Calculated properties

lithium arsenide (Li2As3) [C2/m, #12] by DFT-HSE06 → computed band gap Eg 1.16 eV
β-Li3Sb by DFT (LDA) → computed band gap Eg 0.73 eV; vs lab value: band gap = 1.25 eV (β)
PbSiGe2 [P-4m2, #115], +0.5% (001) biaxial strain by DFT-r2SCAN → computed band gap Eg 0.00 eV
MgScGaSnN4 [Pm, #6], +2.4% (100) biaxial strain by DFT-PBEsol → computed band gap Eg 1.12 eV